Simulation summary

r2SCAN+rVV10 gives PbZnIn2Br6 [R-3, no. 148] an average partial charge on lead by Bader partitioning of 1.21 e, an average partial charge on zinc by Bader partitioning of 1.10 e, an average partial charge on indium by Bader partitioning of 0.75 e and an average partial charge on bromine by Bader partitioning of -0.64 e.